Calculated properties

Compound, Symmetry, Theory, Separation of the n-type and p-type Fermi-level pinning energies [eV]
Cd8Te7S, F-43m, "derived from HSE06, and from the study of doping limits (r²SCAN, against HSE06's band edges)", 2.12